First-principles data

* IrSbP (010) surface [P2$_1$/c], 6.2 Å slab: sX-LDA CBM depth below vacuum 4.7 eV
* CuIrS$_2$ (11-20) surface [R-3m], 7.1 Å slab: r²SCAN CBM depth below vacuum 4.8 eV
* Cs$_2$BeO$_2$ (010) surface [C2/m], 11.7 Å slab: r²SCAN CBM depth below vacuum 0.7 eV
* In3GaPAs3 [Cm], (010) surface, 6.3 Å film: GGA-PBEsol CBM depth below vacuum 4.7 eV
* Cs$_2$K$_2$HgSb$_2$ (11-20) surface [R-3m], 9.1 Å slab: GGA-PBEsol CBM depth below vacuum 2.3 eV
* Y$_2$ScGaN$_4$ (010) surface [C2/m], 6.5 Å slab: GGA-PBEsol CBM depth below vacuum 2.1 eV
* Ca$_2$MnBr$_6$, neutral bromine vacancy (V$_{Br}$) (next to 3 Ca) in a sheet, 27-atom simulation cell: r2SCAN+rVV10 (remark: doubtful) CBM depth below vacuum 3.1 eV
* Cs$_2$HOCl (010) surface [P2$_1$/m], 9.3 Å slab: HISS CBM depth below vacuum 1.0 eV
* Ga$_2$BN$_3$ (100) surface [Imm2], 4.4 Å slab: r2SCAN+rVV10 CBM depth below vacuum 4.2 eV
* WSTe [Imm2], free-standing 2D crystal, 1L nanosheet: HSE06+D3(BJ) CBM depth below vacuum 3.6 eV
* Mo2STe3 [C2/m], sheet, 1 layer: rVV10 (remark: doubtful) CBM depth below vacuum 4.3 eV
* ZnO (001) surface [Pnma], 13.0 Å slab: HSEsol CBM depth below vacuum 3.8 eV [experiment: ZnO (phase not stated): electron affinity 4.1 eV (from conduction band level relative to vacuum)]
* BaScCuSe$_3$ (010) surface [P2$_1$/m], 8.0 Å slab: GGA-PBEsol CBM depth below vacuum 3.2 eV
* K$_2$NaNbSe$_4$, (100) slab, slab thickness of about 12 Å, indexed in the ordered cell, Se atoms nearest the surface replaced with Te: GGA-PBEsol CBM depth below vacuum 4.3 eV
* W$_2$SeTe$_3$ [Cm], free-standing 2D crystal, 4 layers thick: r2SCAN+SOC (remark: doubtful) CBM depth below vacuum 3.5 eV
* MgPb$_2$S$_3$ (100) surface [Immm], 7.9 Å slab: GGA-PBEsol CBM depth below vacuum 3.2 eV